Computed values

Mo₃S₂Se₆V (space group P3m1, trigonal) / rVV10 / C13: 13.64 GPa / C33: 54.37 GPa / C44: 12.18 GPa / highest spin moment of any atom: 0.907 μ_B / polycrystalline Poisson's ratio ν (Hill average): 0.254
Na2BaSrAs2 (space group P-4m2) / N12 / C13: 14.83 GPa / C33: 56.15 GPa / C44: 8.53 GPa / polycrystalline Poisson's ratio ν (Hill average): 0.306 / longitudinal wave speed c_L in a polycrystal: 3.529 km/s / transverse sound velocity v_t of the polycrystalline aggregate: 1.867 km/s
Ga5PAs4 (space group I-4m2) / GGA-PBEsol / C13: 51.23 GPa / C33: 113.9 GPa / C44: 56.91 GPa / polycrystalline Poisson's ratio ν (Hill average): 0.242 / empirically predicted hardness H_V: 6.801 GPa / longitudinal wave speed c_L in a polycrystal: 5.092 km/s
BaEu₄Na (space group P4/mmm, tetragonal) / r2SCAN meta-GGA / C13: 9.23 GPa / C33: 16.40 GPa / C44: 10.67 GPa / highest spin moment of any atom: 7.673 μ_B / polycrystalline Poisson's ratio ν (Hill average): 0.247 / longitudinal wave speed c_L in a polycrystal: 2.123 km/s
CoNiZn₂ (space group P4/mmm, tetragonal) / GGA-PBEsol / C13: 163.5 GPa / C33: 214.8 GPa / C44: 137.3 GPa / polycrystalline Poisson's ratio ν (Hill average): 0.316 / longitudinal wave speed c_L in a polycrystal: 5.581 km/s / transverse sound velocity v_t of the polycrystalline aggregate: 2.897 km/s
BeCd₃STe₃ (space group R3m, rhombohedral) / GGA-PBEsol / C13: 33.20 GPa / C33: 91.75 GPa / C44: 15.13 GPa / polycrystalline Poisson's ratio ν (Hill average): 0.336 / longitudinal wave speed c_L in a polycrystal: 3.596 km/s / transverse sound velocity v_t of the polycrystalline aggregate: 1.788 km/s
RbInPH (space group P63mc) / GGA-PBEsol / C13: 17.39 GPa / C33: 38.45 GPa / C44: 21.46 GPa / polycrystalline Poisson's ratio ν (Hill average): 0.236 / longitudinal wave speed c_L in a polycrystal: 3.893 km/s / transverse sound velocity v_t of the polycrystalline aggregate: 2.289 km/s
Bi₄Mg₅Sr (space group P3̄m1, trigonal) / r2SCAN meta-GGA / C13: 19.76 GPa / C33: 71.81 GPa / C44: 15.58 GPa / polycrystalline Poisson's ratio ν (Hill average): 0.300 / longitudinal wave speed c_L in a polycrystal: 3.299 km/s / transverse sound velocity v_t of the polycrystalline aggregate: 1.764 km/s